First-principles data

[r2SCAN] Rh (Fm3̄m), pair of substitutional titanium (replacing rhodium) and interstitial oxygen atoms, supercell size: 108 sites: Ti–O distance in the lowest-energy configuration found = 1.87 Å
[B3LYP-D4/C-PCM] second transition state (TS2) in the mechanism by which HF cleaves the Ti–O bond of Ti(OH)₂F-OTi(OH)₃ (a cluster representing TiO₂) in water, 3 further explicit waters, etchant at 1 mol/L, a path on which the metal first binds the new group; at this point: Ti-O breaks: Ti-O bond distance (bond to the leaving group) = 2.886 Å, magnitude of the imaginary vibrational frequency = 52 cm^-1
[B3LYP-D4/C-PCM] the second intermediate in the aqueous cleavage of the Ti-O bond of Ti(OH)3-OTi(OH)3 (a cluster model of TiO2) by HF2⁻, 4 further explicit waters, etchant at 1 mol/L, a path on which the metal first binds the new group; at this point: with the bond whole and a new group other than water on the metal: Ti-O bond distance (bond to the leaving group) = 1.747 Å